Calculated properties

Compound, Space group, Theory, Remark, Formation energy from the elements [eV/atom]
CrBrI2, Ama2, optPBE-vdW, not the ground state, -0.85
HgLi2S2Se2Si, Fmm2, DFT-PBEsol, -, -0.80
Sc5Ga4, C2/m, rVV10, doubtful: it includes the strain energy of another functional's geometry, -0.47
AlBNSb, P3m1, rev-vdW-DF2, -, -0.10
LiNbO3-type zinc metagermanate, -, TM, doubtful: it includes the strain energy of another functional's geometry, -1.64
Hf2Nb2CN, P3m1, OFR2, -, -0.94
Al3PdRh2Zr3, P-62m, DFT (r2SCAN), -, -0.90
Ni5Ge, C2/m, PET-OMat-S (machine-learned potential), -, -0.16
AgAl4CoPt2, Cmmm, DFT-PBEsol, -, -0.62
Cl6MnTi, R-3, hybrid DFT (HSE06), -, -1.57
AuNi4RuSi6, Pmm2, DFT (r2SCAN), -, -0.29
BiPbPd6, Amm2, hybrid DFT (HSE06), doubtful: it includes the strain energy of another functional's geometry, -0.46